First-principles data

Task: estimate the r2SCAN meta-GGA result for W2Fe21P6 (Fm-3m).
Answer: site moments (W) -0.45 μB and site moments (P) -0.09 μB

Q: What does r2SCAN+rVV10 give for K3Np3HfS8 (R-3m)?
A: The site moments (Np) is 3.62 μB and the site moments (Hf) is 0.05 μB.

Q: What does r2SCAN+U give for Tl4CaPu3O12 (Im-3m)?
A: The site moments (Pu) is 1.99 μB.

Q: What does r2SCAN meta-GGA give for ScMnPdPt (F-43m)?
A: The site moments (Mn) is 4.22 μB, the site moments (Pd) is 0.14 μB and the site moments (Pt) is 0.19 μB.

Task: estimate the r2SCAN+U result for K4NpO2(SO4)2Cl (P2/c).
Answer: site moments (Np) 1.57 μB

Q: What does r2SCAN meta-GGA give for Rb3NpO4 (P2/c)?
A: The site moments (Np) is 1.78 μB.

Task: estimate the r2SCAN meta-GGA result for LaAg2F6 (C2/m).
Answer: site moments (Ag) 0.32 μB

Task: estimate the r2SCAN meta-GGA result for NbV2Ir3 (P4/mmm).
Answer: site moments (V) 0.79 μB